When a neutral V_Ga center (site 1 of 2) in indium gallium aluminum arsenide In3Ga2Al2As7 (space group P1, no. 1) (supercell of 28 atoms) is calculated with r2SCAN meta-GGA, the calculated largest energy gap near the Fermi level is 0.875 eV and the calculated HOMO-LUMO energy gap ΔEHL is 0.000 eV.
We ran r2SCAN meta-GGA on P substituting for Bi in tetragonal zircon BiVO4 (space group I41/amd) (1 in 6) and found that its calculated largest energy gap near the Fermi level is 2.116 eV and its calculated HOMO-LUMO energy gap ΔEHL is 2.116 eV.
When CuCd2GaTe4 (space group I-42m) is calculated with HSE06 hybrid DFT, the calculated largest energy gap near the Fermi level is 1.297 eV and the calculated HOMO-LUMO energy gap ΔEHL is 1.297 eV.
We ran r2SCAN meta-GGA on a neutral V_Y center in yttrium silver sulfide YAgS2 (space group C2/m, no. 12) (supercell of 32 atoms) and found that its calculated largest energy gap near the Fermi level is 2.255 eV and its calculated HOMO-LUMO energy gap ΔEHL is 0.000 eV.
When HgGa2S2Se2 (space group P1) is calculated with HSE06 hybrid DFT, the calculated largest energy gap near the Fermi level is 2.162 eV and the calculated HOMO-LUMO energy gap ΔEHL is 2.162 eV.
When Rh substituting for W in 2H-WS2 (space group P63/mmc) (1 in 8) is calculated with DD-RSH-CAM (remark: doubtful), the calculated largest energy gap near the Fermi level is 0.239 eV, the calculated HOMO-LUMO energy gap ΔEHL is 0.000 eV, the net spin magnetisation per cell is 1.003 Bohr magnetons and the maximum atom-resolved spin moment is 0.388 Bohr magnetons. When undoped WS2 (2H, P63/mmc) is measured, the band gap is 1.4 eV (bulk, indirect).
When a neutral S-on-W antisite (6-fold site) in a sheet of WSTe (36-atom cell) is calculated with HISS+SOC, the calculated largest energy gap near the Fermi level is 0.880 eV and the calculated HOMO-LUMO energy gap ΔEHL is 0.880 eV.
We ran TASK on a Ge_Al center (site 3 of 3) in gallium aluminum phosphide GaAl5P6 (space group P-4m2, no. 115) (1 of 20 replaced) and found that its calculated largest energy gap near the Fermi level is 1.972 eV and its calculated HOMO-LUMO energy gap ΔEHL is 0.000 eV.